According to PBE, the (110) surface of Nb2SiC (P4/mmm) (7.3 Å film) has an average nearest-neighbour interatomic distance of 2.285 Å, a geometric slab thickness excluding atomic radii of 5.907 Å and a shortest interatomic contact of 2.088 Å. According to PBE, the (100) surface of TaTiGe$_{2}$Si$_{2}$ (C2) (6.4-Å-thick slab) (remark: doubtful: it includes the strain energy of another functional's geometry) has a specific surface energy of 1.70 J/m2. According to r2SCAN, Hf$_{2}$N$_{2}$O (C2/c) has a formation energy from the elements of -2.52 eV per atom. According to TPSS, HgCdCs$_{2}$Cl$_{6}$ (Fm$\bar{3}$m) has a computed band gap E$_{g}$ of 0.68 eV. According to PBE, Ta2NbC3 (Immm) has an average DOS within approximately ±0.2 eV of the Fermi level of 0.306 states/eV per atom. According to PBEsol, NaO$_{3}$Cl (P$\bar{1}$) has a lattice constant a of 4.172 Å, a length of lattice vector b of 5.369 Å and a c-axis length of 6.464 Å. At the PBEsol level, the (110) surface of L10 PtNi (7.6-Å-thick slab) shows a net magnetization of 0.47 μB per atom. According to PBEsol, ordered Cd$_{0.25}$Zn$_{0.75}$S (Amm2) has a density ρ of 4.201 g/cm3, an average nearest-neighbour interatomic distance of 2.333 Å, a lattice constant a of 3.873 Å, a length of lattice vector b of 9.292 Å, a c-axis length of 9.596 Å and an average distance between S and its 4 nearest neighbours of 2.378 Å.